Calculated properties

- gaseous SbO(OH)⁺, doublet, cation of: hydroxooxoantimony: ωB97X-D3(BJ) zero-point vibrational energy 0.413 eV
- gaseous NH2OH, name: hydroxylamine: ωB97X-D3(BJ) zero-point vibrational energy 1.112 eV, lowest harmonic frequency 433 cm-1, highest harmonic vibrational frequency 3858 cm-1
- gaseous Mo(PhEt)(CO)2, name: dicarbonyl(ethylbenzene)molybdenum: ωB97X-D3(BJ) zero-point vibrational energy 4.805 eV
- gaseous Ti(OEt)⁺, triplet, cation of: ethoxotitanium: ωB97X-D3(BJ) zero-point vibrational energy 1.917 eV
- gaseous WCl3, name: tungsten trichloride: ωB97X-D3(BJ) zero-point vibrational energy 0.095 eV
- gaseous Nb(OH)3⁺, doublet, cation of: trihydroxoniobium: ωB97X-D3(BJ) zero-point vibrational energy 1.058 eV, lowest harmonic frequency 33 cm-1, highest harmonic vibrational frequency 3885 cm-1
- gaseous GeCl2Br⁻, singlet, anion of: bromodichlorogermyl radical: ωB97X-D3(BJ) zero-point vibrational energy 0.077 eV
- gaseous SnEt2Cl2⁻, doublet, anion of: dichlorodiethyltin: ωB97X-D3(BJ) zero-point vibrational energy 3.585 eV
- gaseous GaEt3⁺, doublet, cation of: triethylgallium (TEGa): ωB97X-D3(BJ) zero-point vibrational energy 5.280 eV
- gaseous Al(CF3)3⁺, doublet, in loosely held pieces, cation of: tris(trifluoromethyl)aluminium: ωB97X-D3(BJ) zero-point vibrational energy 1.084 eV
- gaseous SbI⁺, doublet, cation of: antimony monoiodide: ωB97X-D3(BJ) zero-point vibrational energy 0.017 eV, harmonic frequency 279 cm-1
- gaseous CoCp(CO)(NH3)⁻, doublet, in loosely held pieces, anion of: ammine(carbonyl)(cyclopentadienyl)cobalt: ωB97X-D3(BJ) zero-point vibrational energy 3.427 eV
- gaseous ZnCl(NSi2H6)⁺, doublet, cation of: chloro(disilylamido)zinc: ωB97X-D3(BJ) zero-point vibrational energy 1.551 eV
- gaseous GeI⁺, singlet, cation of: iodogermylidyne radical: ωB97X-D3(BJ) zero-point vibrational energy 0.020 eV, harmonic frequency 330 cm-1
- gaseous RhI2⁻, triplet, anion of: rhodium diiodide: ωB97X-D3(BJ) zero-point vibrational energy 0.028 eV
- gaseous c-C4H6F2, name: 1,1-difluorocyclobutane: ωB97X-D3(BJ) zero-point vibrational energy 2.611 eV